DFT results

At the PBEsol level, intermetallic Sc2NbMo3 [R-3m] shows a volume of 18 Å³ per atom.